Computed values

| formula | space group | theory | remark | energy of formation [eV per atom] |
|---|---|---|---|---|
| ordered Zr4NiAl0.5Ga0.5 | P422 | LDA | doubtful: it includes the strain energy of another functional's geometry | -0.34 |
| Si1 Te2 | Ibam | rev-vdW-DF2 | - | 0.03 |
| Li1 Se2 V1 | R3m | r2SCAN+rVV10 | doubtful: it includes the strain energy of another functional's geometry | -1.05 |
| BaSr3In2Ga2O10 | P1 | MACE-MPA-0 (machine-learned potential) | - | -2.38 |